Calculated properties

According to r²SCAN ΔSCF on r²SCAN+rVV10 geometries, a Ti atom (in C9H21O3Ti; bonded to 3 O, and to 3 O of the surface) of the adsorbed product of the step O-H* + Ti(OiPr)4 → O-Ti(OiPr)3* + iPrOH on hydroxylated (001) surface of monoclinic HfO2 with 7.6 bridging OH groups per nm² (θ = 0.95 nm⁻²) (remark: not checked against measurements; the product may have lower forms; less sure for a transition metal in a compound) has a core-level Ti 2p3/2 binding-energy shift (relative to Ti bonded to 4 O in gaseous Ti(OiPr)4) of 0.30 eV, an initial-state part of the Ti 2p3/2 shift (relative to Ti bonded to 4 O in gaseous Ti(OiPr)4) of 1.50 eV and a final-state (screening) part of the Ti 2p3/2 shift (relative to Ti bonded to 4 O in gaseous Ti(OiPr)4) of -1.20 eV.
At the rev-vdW-DF2//r²SCAN+rVV10 level, the reaction Zr(C2H5)3* + F* + C2H6(g) → Zr(C2H5)4* + HF(g) at a top Zr atom (originally bonded to 6 F) on ZrF4(-111) in the β phase (1.80 nm² surface cell) (remark: not checked against measurements) shows a ΔE of ligand uptake of 2.70 eV.
According to rev-vdW-DF2, an ordered monolayer of the alcohol C18H38O (R-OH → RO* + H*, R = octadecyl, H* on a surface anion) on bare AlN(10-10) surface (remark: not checked against measurements; a small difference, which magnifies errors) has an energy change per molecule added on taking the packing density from 2.59 to 3.24 per nm² (negative if energy is released) of -4.6 eV and an energy change per molecule added on taking the packing density from 3.24 to 4.32 per nm² (negative if energy is released) of -4.6 eV.
According to binary-encounter-Bethe (BEB) theory on G0W0 levels//ωB97X-D3(BJ), gaseous GaMe3(py) (name: trimethyl(pyridine)gallium) (remark: not checked against measurements) has an ionization rate constant K_iz for Maxwellian electrons at T_e = 2 eV of 8.1e-16 m³/s, an ionization rate constant K_iz for Maxwellian electrons at T_e = 3 eV of 6.1e-15 m³/s, an ionization rate constant K_iz for Maxwellian electrons at T_e = 5 eV of 3.8e-14 m³/s and an ionization rate constant K_iz for Maxwellian electrons at T_e = 10 eV of 1.9e-13 m³/s.
At the r²SCAN-D4//ωB97X-D3(BJ) level, the product complex of the gas-phase protolysis NbCp(CO)4 + HCl → NbCl(CO)4 + CpH (calculated as a singlet) (remark: not checked against measurements) shows an enthalpy relative to the separated reactants at 298 K of 84.5 kJ/mol.
According to rev-vdW-DF2, H adatom on Al/Co-terminated CoAl(110) with 6.6 Al(CH3) per nm² preadsorbed (surface cell area 0.91 nm²) (remark: this method missed its lab check on clean surfaces) has an energy of formation from H2(g) of -0.47 eV and an adsorption energy relative to that on the clean surface (positive = destabilized) of 0.27 eV.
According to r2SCAN meta-GGA, H_i in a-In-Zn-O (In:Zn = 5:1) (Fermi level at the conduction band edge, relative to ½H2) (remark: a learned potential made the glass; the activation energy is too high, to judge by measurements; some of HISS's saddles weren't converged) has a σ(E_f,min + E_m,LR) over samples, q = +1 of 0.08 eV.
At the r2SCAN meta-GGA level, an O atom (bonded to 3 In and 1 Zn; 3.68 Å from the defect) at an O vacancy with one H 2.5 Å away (charge -1; as H on metal; the missing O was bonded to 4 In; the metals nearest to the vacant site are In at 1.6 Å, In at 1.9 Å, In at 2.4 Å, In at 2.6 Å and Zn at 3.6 Å) in amorphous In-Zn-O with In:Zn = 2:1 (remark: such values missed their lab check; a learned potential made the glass; it may ionize in a larger cell; metals trap two of the electrons, and in HSE06 such forms are almost never as stable as charge +1) shows a ¹⁷O quadrupole coupling constant (C_Q) of 2.00 MHz and an EFG asymmetry parameter η of 0.27.
According to HSE06 hybrid DFT, Al on Si's site next to Al on Si's site in Si2N2O (Cmc21) (in its lowest form at each charge) (remark: the supercell may bias an open shell's anisotropy; not checked against measurements) has a defect level E(0/-1) − E_v, hydrostatic strain with ΔV/V₀ = -1.5% of 0.736 eV, a defect level E(0/-1) − E_v, hydrostatic strain with ΔV/V₀ = +1.5% of 0.691 eV, a Fermi level above E_V at which the stable charge state changes between 0 and -1, with -2% biaxial strain in the (001) plane of 0.815 eV, a Fermi level above E_V at which the stable charge state changes between 0 and -1, with +2% biaxial strain in the (001) plane of 0.667 eV, a defect level E(0/-1) − E_v, uniaxially stressed along [100] to -1% strain of 0.730 eV and a defect level E(0/-1) − E_v, uniaxially stressed along [100] to +1% strain of 0.692 eV.
At the harmonic transition-state theory on optB88-vdW//rev-vdW-DF2 level, the loss of one Cl ligand from Al(CH3CH(CH2)CH3)Cl2* to form Al(CH3CH(CH2)CH3)Cl* and Cl* on NiAl(100) with Al termination (remark: the same calculation in rev-vdW-DF2 missed its lab check on barriers) shows a 200 °C forward rate constant, log10(k/s⁻¹) of 10.8, a 300 °C forward rate constant, log10(k/s⁻¹) of 11.2, a 400 °C forward rate constant, log10(k/s⁻¹) of 11.5, a log₁₀(k_−1/s⁻¹), reverse step, per site with θ = 1 for each reacting adsorbate, T = 300 °C of 11.3 and a log10 of the probability of reaction per surface impingement from the gas at 300 °C of 0.0.
At the r²SCAN ΔSCF on r²SCAN+rVV10 geometries level, a Hf atom (in Cl3Hf; bonded to 3 Cl, and to 3 F of the surface) of reacted HfCl4 (split into Cl3Hf (on F and Ga) and Cl (on Ga)) on fluorinated β-Ga2O3(010) with 2.9 terminal and 8.7 bridging F per nm² (θ = 0.73 nm⁻²) (remark: its lab check passed, but had no case like this; the surface is metastable, as it has a lower form; its calibration, in a metal, may not carry over; other products may be lower; less sure for a transition metal in a compound) shows a Hf 4f7/2 core ionization energy (relative to the vacuum level of the surface with no adsorbate, calibrated using one experimental peak) of 24.25 eV.
At the HSE06 ΔSCF level, an O atom (bonded to 3 Al at 1.73 to 1.94 Å; 2.1 Å from the defect's centre; 2.4 Å into the amorphous Al2O3 from the interface) at an O vacancy (charge +2; 1.9 Å into the amorphous Al2O3 from the interface) in a stack of amorphous Al2O3 on cubic bixbyite In2O3(001) (remark: atoms' shifts narrowly missed their lab check; one small model of the interface; includes a wider rearrangement of the stack) shows an O 1s core-level shift relative to the same atom in the defect-free structure of 0.58 eV.
At the G0W0@ωB97X-D3(BJ)//ωB97X-D3(BJ) level, gaseous Co(SiH3)(CO)2 (name: dicarbonyl(silyl)cobalt) (remark: not checked against measurements; a ground state's spin is unsure) shows a binding energy of occupied level 7, counted from the highest, with levels of like energy grouped of 10.5 eV, a binding energy of occupied level 8, counted from the highest, with levels of like energy grouped of 10.8 eV, a binding energy of occupied level 9, counted from the highest, with levels of like energy grouped of 10.9 eV, a binding energy of occupied level 10, counted from the highest, with levels of like energy grouped of 10.9 eV, a binding energy of occupied level 11, counted from the highest, with levels of like energy grouped of 11.2 eV and a binding energy of occupied level 12, counted from the highest, with levels of like energy grouped of 11.3 eV.
At the r2SCAN meta-GGA level, a Zn atom (bonded to 4 O; 3.28 Å from the defect) at interstitial H (charge -1; as a hydroxyl; nearest metals Zn at 2.2 Å, Zn at 2.4 Å, Zn at 2.5 Å, In at 2.7 Å and In at 2.7 Å) in amorphous In-Zn-O with In:Zn = 1:2 (remark: such values missed their lab check; a learned potential made the glass; metals trap two of the electrons, and in HSE06 such forms are almost never as stable as charge +1; includes a lasting rearrangement of the glass) shows a nuclear quadrupole coupling constant C_Q of ⁶⁷Zn of -13.9 MHz and an EFG asymmetry parameter η of 0.75.
According to HSE06 on r²SCAN geometries, an O atom (bonded to 1 In and 3 Zn; 2.09 Å from the defect) at interstitial H (charge -1; as a hydroxyl; nearest metals In at 2.5 Å, Zn at 2.5 Å, Zn at 2.6 Å, Zn at 2.6 Å and Zn at 2.7 Å) in amorphous In-Zn-O with In:Zn = 1:3 (remark: such values missed their lab check; a learned potential made the glass; it may ionize in a larger cell; metals trap two of the electrons, and in HSE06 such forms are almost never as stable as charge +1; includes a lasting rearrangement of the glass) has a ¹⁷O quadrupole coupling constant (C_Q) of 2.39 MHz.
According to transition-state theory on PBEsol with r²SCAN+rVV10's prefactor, an isolated Ti adatom on Cu(110) under 3% biaxial tensile strain (remark: not checked against measurements; the adatom is metastable, as it's lower once it enters or rearranges the surface; the prefactor is assumed, and may be tenfold off; only a scale, as the barrier is under 3 kT) has a single-path rate of place exchange between adatom and surface atom at 25 °C of 2.2e+11 s⁻¹, a single-path rate of place exchange between adatom and surface atom at 100 °C of 3.6e+11 s⁻¹, a single-path rate of place exchange between adatom and surface atom at 250 °C of 6.3e+11 s⁻¹ and a single-path rate of place exchange between adatom and surface atom at 400 °C of 8.5e+11 s⁻¹.